Computed values

Within r2SCAN+SOC, Mo1 S4 Ti1 (space group No. 160) (uniaxial strain ∥ [1-100]: -0.8%) is found to have a density of states within about 0.2 eV of the Fermi energy of 0.272 states/eV per atom.
Al4 V3 (space group No. 71) was studied in WC, where its density of states within about 0.2 eV of the Fermi energy equals 0.795 states/eV per atom.
Cu1 Ge2 La2 Pd1 (space group No. 187) was studied in SevenNet-0 (machine-learned potential), where its Voigt–Reuss–Hill shear modulus equals 19.21 GPa, its Hill-averaged Young's modulus equals 53.11 GPa, its elastic constant C11 equals 122.7 GPa, its elastic constant C12 equals 82.74 GPa, its elastic constant C13 equals 58.13 GPa and its elastic constant C33 equals 75.29 GPa.
Ba2SrCu6Al3 (space group C2/m) was studied in PBEsol, where its maximum phonon frequency at Γ (simulation cell) equals 322.6 cm-1 and its alloy formation enthalpy from the R-3m parent compounds BaCu2Al and SrCu2Al equals 2.278 meV atom⁻¹.